Simulation summary

AlLu2Ni2 (space group #71) by DFT-r2SCAN -> number of 3p electrons per aluminum atom in filled states 2.5, EF-referenced center of mass of the occupied Al 3p partial DOS -2.80 eV
C24H14 (space group #14) by r²SCAN+rVV10 -> me* (18° from [10−1]) 1.6 m0, me* (16° from [101]) 3.5 m0, electron effective mass along b 9.5 m0